Computed values

Compound; Symmetry; Case; Method; Remark; Result
PtLa2Se; R-3m; (11-20) slab, 12.4-Å-thick slab; r2SCAN+SOC; doubtful: it includes the strain energy of another functional's geometry; surface formation energy 0.97 J/m2
CrScNa2O4; P2/m; Sn incorporated on the Cr sublattice, 1/4 substitution; DFT (r2SCAN); -; "net μ_spin per cell 8 Bohr magnetons; maximum spin magnetic moment on a single atom 2.606 Bohr magnetons"
CuF3; C2/m; sheet, 2 layers; HSE06+D3; -; "mean distance to the closest neighbouring atom 1.895 Å; thickness excluding van der Waals radii 6.671 Å; mean spacing of neighbouring layers 4.632 Å"
Pt3Sb2; Ibam; (110) slab, 11.1-Å-thick slab; rev-vdW-DF2; doubtful: it includes the strain energy of another functional's geometry; surface formation energy 1.51 J/m2
ordered InAs0.8Sb0.2; Imm2; (100) slab, 8.7-Å-thick slab; DFT (PBEsol); -; surface formation energy 0.51 J/m2
WYN2; Pnma; (001) slab, 15.6-Å-thick slab; DFT (r2SCAN); -; "mean distance to the closest neighbouring atom 2.135 Å; distance between the top and bottom atomic planes of the slab 15.41 Å; closest atom–atom distance 1.902 Å"
4H-niobium(IV) selenide; P-6m2; Cd incorporated on the Nb sublattice (site 3 of 3), 1/12 substitution; GFN1-xTB (tight binding); -; mean density of states in a window of roughly ±0.4 eV centred on EF 1.066 states/eV per atom
TiRhPtZn; I-4m2; (100) surface, 10.0 Å film; vdW-DF2; -; work function 4.88 eV
Sr3GeSe4; Pmn21; neutral Sr vacancy defect (site 2 of 2), 32 atoms per supercell; DFT (r2SCAN); doubtful; computed widest gap in the density of states around EF 0.936 eV
Cu3AsS4; P-43m; Bi incorporated on the As sublattice, 1/4 substitution; DFT (PBEsol); -; ΔE_sub -0.10 eV
Pt3SSe3Te2; P1; I incorporated on the Te sublattice (site 1 of 2), 1/8 substitution; OFR2; -; mean density of states in a window of roughly ±0.4 eV centred on EF 0.330 states/eV per atom
PdPt4Fe; P4/mmm; -; DFT (r2SCAN); doubtful; "Hill-averaged shear modulus GH 74.30 GPa; polycrystalline Young's modulus (Hill) 201.7 GPa; elastic constant C11 401.7 GPa; elastic constant C12 125.5 GPa; elastic constant C13 188.7 GPa; elastic constant C33 311.7 GPa"